| formula | symmetry | functional | result |
|---|---|---|---|
| RbBaPS4 | #62 | r2SCAN+rVV10 | principal component of the electric field gradient at the rubidium site -3.35 ×10²¹ V/m²; quadrupole asymmetry parameter for rubidium 0.67; modulus of the rubidium nuclear quadrupole coupling e²Qq/h 10.8 MHz; frequency of the uppermost Rb NQR line 5.79 MHz; principal component of the electric field gradient at the barium site -6.23 ×10²¹ V/m²; quadrupole asymmetry parameter for barium 0.44 |
| Y3CuSe2 | #12 | DFT-r2SCAN | 450 nm reflectance 24 %; 550 nm reflectance 30 %; 633 nm reflectance 37 %; 650 nm reflectance 39 % |
| SrMn(CO3)2 | #148 | r2SCAN+U | bulk-to-shear modulus ratio 2.85; longitudinal wave velocity 5.94 km s⁻¹; speed of sound (transverse waves) 2.91 km s⁻¹; average sound velocity 3.26 km s⁻¹; Debye temp. 423 K; κph,min 1.2 W m⁻¹ K⁻¹ |
| FeTi2O2(PO4)2 | P21/c | DFT-HSE06 | size of the largest magnetic moment inside any iron atomic sphere 3.50 μB |
| LaPdGa4 | #63 | DFT-r2SCAN | number of electrons in occupied 5d states per La atom 2.3; centroid of the occupied La 5d PDOS (EF = 0) -2.75 eV; number of electrons in occupied 4f states per La atom 0.2; centroid of the occupied La 4f PDOS (EF = 0) -1.54 eV; number of electrons in occupied 4d states per Pd atom 9.2; centroid of the occupied Pd 4d PDOS (EF = 0) -3.97 eV |
| CaNi4Ge | #65 | DFT-r2SCAN | formation energy -0.30 eV/atom |
| Ca2ZrIr3 | P63/mmc | DFT-r2SCAN | DOS at the Fermi level (SOC included) 0.81 per eV per atom; spin-orbit-corrected cohesive energy E_coh 5.45 eV/atom |
| Ca2Ag3Zn2 | #12 | DFT-r2SCAN | volume 21.0 Å^3/atom |